Within LDA, a Ge substitutional on Si in Cu2SiTe3 [#43] (1 in 4) is found to have a calculated gap between filled and empty levels of 0.000 eV.